First-principles data

compound  symmetry  functional  result
Au$_2$Sr$_2$Ba  R$\bar{3}$  r2SCAN  volumetric mass density 6.74 g/cm3; energy above the convex hull of competing phases 25 meV per atom; E$_{coh}$ 3.15 eV per atom; total density of states (TDOS) at E$_F$ 0.66 per eV per atom
ordered ZnTe$_{0.25}$S$_{0.75}$  Pmn2$_1$  r2SCAN+rVV10  phononic thermal conductivity κ$_{ph}$ parallel to the crystallographic a axis at 300 K from the BTE at the r2SCAN level 16.47 W/m-K; b-axis κ$_l$ at T = 300 K obtained by solving the BTE with the r²SCAN functional 14.62 W/m-K; phonon thermal conductivity along the c axis at 300 K from r2SCAN Boltzmann transport calculations 17.49 W/m-K; mean free path above which phonons carry half of the heat at 300 K (Boltzmann transport, r²SCAN) 278.8 nm; Tr(κ$_L$)/3 of the isotopically pure material at 300 K (BTE, r2SCAN functional) 17.38 W/m-K; 4-phonon to total scattering rate ratio for heat-carrying modes (phonon BTE, r2SCAN, 300 K) 18.6 %